- rhombohedral Ti2WCo6Ni3 (space group R3m, rhombohedral): r²SCAN ΔEf -0.14 eV atom⁻¹
- tetragonal AgAuZnSiTe4 (space group I-4, tetragonal): PBEsol ΔEf -0.08 eV atom⁻¹
- Cr5Ge3C (space group P63/mcm): r²SCAN (remark: doubtful: it includes the strain energy of another functional's geometry) ΔEf 0.08 eV atom⁻¹
- Sr2PtAuAl12 (space group I4/mmm): mBEEF ΔEf -0.51 eV atom⁻¹
- hexagonal GdPdGa (space group P-62m, hexagonal): r²SCAN ΔEf -0.87 eV atom⁻¹
- trigonal ScInPbCl6 (space group P312, trigonal): LDA (remark: doubtful: it includes the strain energy of another functional's geometry) ΔEf -1.66 eV atom⁻¹
- Cr3Ir (space group Pm-3n): r²SCAN ΔEf 0.15 eV atom⁻¹
- monoclinic Hf2Te3SCl4 (space group Cm, monoclinic): r2SCAN+D3(BJ) ΔEf -1.40 eV atom⁻¹
- cubic Sr2RuAlO6 (space group Fm-3m, cubic): BEEF-vdW (remark: not the ground state) ΔEf -2.40 eV atom⁻¹
- monoclinic CoFe8Ni3 (space group P2/m, monoclinic): PBEsol ΔEf 0.04 eV atom⁻¹
- Ge3Sn2SeTe4 (space group Cm): PBEsol (remark: doubtful: it relaxed to a cell whose proportions differ from the given one's by over 8%) ΔEf -0.18 eV atom⁻¹
- monoclinic Sn6H18F2N2Pd (space group C2/m, monoclinic): r2SCAN+rVV10 ΔEf -0.04 eV atom⁻¹
- trigonal ordered Na1.5Rb0.5KBi (space group P3m1, trigonal): mBEEF (remark: doubtful: it includes the strain energy of another functional's geometry) ΔEf -0.35 eV atom⁻¹
- monoclinic Au2ZnSiS2Te2 (space group C2, monoclinic): PBEsol+D3(BJ) (remark: doubtful: it includes the strain energy of another functional's geometry) ΔEf -0.08 eV atom⁻¹
- monoclinic La3B2C2As2 (space group C2/m, monoclinic): AM05 ΔEf -0.43 eV atom⁻¹
- orthorhombic LiMgLa2Ir2Si4 (space group C222, orthorhombic): r2SCAN+rVV10 (remark: doubtful: it includes the strain energy of another functional's geometry) ΔEf -0.77 eV atom⁻¹
- HfTi3O8 (space group C2/m): LDA (remark: doubtful: it includes the strain energy of another functional's geometry) ΔEf -3.47 eV atom⁻¹
- C26H12F6N2S4 (space group P-1): HSE06+D3(BJ) (remark: doubtful: it includes the strain energy of another functional's geometry) ΔEf -0.23 eV atom⁻¹
- hexagonal KNbSe2 (space group P63/mmc, hexagonal): PBEsol ΔEf -1.05 eV atom⁻¹
- triclinic ordered Na0.25Li0.75O (space group P-1, triclinic), P-1 atomic arrangement with 56% mixed pairs: LDA (remark: doubtful: it includes the strain energy of another functional's geometry) ΔEf -1.59 eV atom⁻¹
- tetragonal Ag2CuAu2 (space group I4mm, tetragonal): r2SCAN+rVV10 ΔEf -0.01 eV atom⁻¹
- NbPt5Cu2 (space group I4/mmm): HSE06 (remark: doubtful: it includes the strain energy of another functional's geometry) ΔEf -0.52 eV atom⁻¹
- rhombohedral LiAgC2N2 (space group R-3m, rhombohedral): r²SCAN ΔEf -0.08 eV atom⁻¹
- cubic BaCaRuAlO6 (space group F-43m, cubic): PBEsol (remark: not the ground state) ΔEf -2.34 eV atom⁻¹